Calculated properties

A defect pair of a Mg dopant on a Si site and a C antisite on the Si site in 4H-SiC [P63mc] (4H polytype, charge -1, spin 1/2, on the quasi-cubic site of Si and the quasi-cubic site of Si, about C1 symmetry, nucleus: C with 4 C at 1.57 to 1.67 Å, part of the defect, 1.57 Å from the atom with the most spin) was studied in HSE, where its principal ¹³C hyperfine coupling constant of smallest magnitude equals -18.7 MHz, its A(¹³C) principal value (second largest in magnitude) equals -21.9 MHz, its largest-magnitude principal value of the ¹³C hyperfine tensor equals -23.4 MHz and its core polarisation term of the ¹³C isotropic HFCC equals 1.33 MHz.